Calculated properties

Y2OsIr3 in R-3m, (02-21) surface; r²SCAN; electron work function: 4.00 eV
orthorhombic Li2HgCl4 in Imma; r2SCAN+rVV10; splitting between the lowest and next conduction bands at the conduction band minimum: 0.34 eV; smallest energy separation to the next band among states near the valence band maximum: 0.06 eV; minimum eigenvalue of the hole effective-mass tensor: 0.86 m_0; hole effective mass in the heaviest direction: 2.70 m_0; magnitude of the exchange splitting of the valence band edge: 0.00 eV; energy separation between the highest and second-highest valence bands at the VBM k-point: 0.14 eV
rhombohedral CsNdTeSe in R3m; r²SCAN; K_0: 31 GPa
trigonal ordered Ta1.25Nb0.75C in P3m1; r²SCAN; modulus of rigidity: 138 GPa; Young's modulus E: 352 GPa
orthorhombic V24CuB35 in Amm2, NSP calculation; r²SCAN; volumetric mass density: 5.51 g cm⁻³; cohesive energy per atom: 6.34 eV/atom; density of states at the Fermi level: 0.413 per eV per atom
MnCoNiGa in F-43m, (110) surface; RPBE (remark: on (110), next to Co, Mn and Ni); RPBE energy barrier for dissociative chemisorption of N2(g): 1.84 eV; RPBE energy of the N2 dissociation transition state relative to the gas-phase molecule and clean surface: 1.84 eV; dissociative chemisorption energy of N2 with fragments on neighbouring sites at the RPBE level: -1.14 eV
cubic NiZnAs in F-43m; r2SCAN+rVV10; K_0: 120 GPa
cubic NiCu3Al8 in Pm-3m; r²SCAN; calculated band-gap energy: 0.00 eV
monoclinic HgNi15TiSi7O32 in Cm; r2SCAN+U; net spin moment: 0.00 μ_B/atom
monoclinic ThSiS4(100) slab in P2_1/c; PBEsol; surface energy: 0.33 J m⁻²
cubic antiperovskite copper palladium nitride(100) slab; r²SCAN; surface energy: 1.43 J m⁻²
orthorhombic Hg2Zn33IrTe36 in Pmm2; r²SCAN; volumetric mass density: 5.88 g cm⁻³; energy above the convex hull of competing phases: 32 meV/atom; cohesive energy per atom: 2.43 eV/atom
TlInS2 in C2/c, Cd on In's site; r2SCAN+rVV10, against HSE06's band edges; min(E_T − E_V, E_C − E_T) for the deepest defect level: 0.41 eV; donor ionization energy: 1.74 eV; E_A − E_V of the dopant: 0.41 eV
orthorhombic dimolybdenum nitride in Cmcm; r²SCAN; net spin moment: 0.00 μ_B/atom
La5Y5Th5H4O20F6 in Cm; HSE06; net spin moment: 0.00 μ_B/atom
Ru2Si in Pnma, (210) surface; r²SCAN; electron work function: 4.87 eV